We ran HSE06 on Ru2AcK2O7 (space group I4/mmm, tetragonal) and found that its calculated band gap is 0.00 eV. We ran HSE06 on C8H14O6 (space group P21) and found that its calculated band gap is 7.46 eV. When Au2Pd5Mg (space group Pbam, orthorhombic) is calculated with HSE06, the calculated band gap is 0.00 eV. We ran HSE06 on C2HCl5 (space group P21/c, monoclinic) and found that its calculated band gap is 6.18 eV. When Ca2B2O5 (space group P21/c, monoclinic) is calculated with HSE06, the calculated band gap is 6.52 eV. When RbBeF3 (space group P212121) is calculated with HSE06, the calculated band gap is 9.10 eV. When La2Fe3 (space group P-3m1) is calculated with HSE06, the calculated band gap is 0.00 eV. When NdErO2CN2 (space group P3m1, trigonal) is calculated with HSE06 (remark: 4f levels left out), the calculated band gap is 5.09 eV. We ran r2SCAN on FeNaCs2H6 (space group P-3m1, trigonal) and found that its calculated band gap is 1.26 eV. We ran r2SCAN+rVV10 on Sn2CaP2 (space group P63/mmc, hexagonal) and found that its calculated band gap is 0.56 eV. We ran r2SCAN on Al2ZnAg6 (space group C2/c, monoclinic) and found that its calculated band gap is 0.00 eV. When PuKRb2O5 (space group Immm, orthorhombic) is calculated with r2SCAN, the calculated band gap is 1.90 eV. When GaF3 (space group Fd-3m) is calculated with HSE06, the calculated band gap is 7.93 eV. In experiments on GaF3 (R-3c), the band gap is 9.8 eV. We ran HSE06 on InSr2SbSe5 (space group Cmc21, orthorhombic) and found that its calculated band gap is 1.48 eV. We ran HSE06 on TiNa6Cl8 (space group R-3m, rhombohedral) and found that its calculated band gap is 2.90 eV. When Zn3TbAs3 (space group P63/mmc, hexagonal) is calculated with HSE06 (remark: 4f levels left out), the calculated band gap is 0.63 eV. When V2NpPoO8 (space group Imm2, orthorhombic) is calculated with HSE06, the calculated band gap is 0.52 eV. We ran HSE06 on FeZnCs6O5 (space group Cm, monoclinic) and found that its calculated band gap is 2.57 eV. We ran HSE06 on K2PdP2 (space group Cmcm) and found that its calculated band gap is 1.78 eV. When C13H8AuN3S2 (space group C2, monoclinic) is calculated with HSE06, the calculated band gap is 3.09 eV. We ran r2SCAN on WO5Te (space group Cc, monoclinic) and found that its calculated band gap is 2.74 eV. We ran HSE06 on SrLa4Si3O13 (space group P63) and found that its calculated band gap is 6.47 eV. We ran r2SCAN on Cu6Y2Ba4O13 (space group Fmmm, orthorhombic) and found that its calculated band gap is 0.41 eV. When IrSrO4 (space group C2/c, monoclinic) is calculated with GW (G0W0 from r2SCAN), the calculated band gap is 1.52 eV.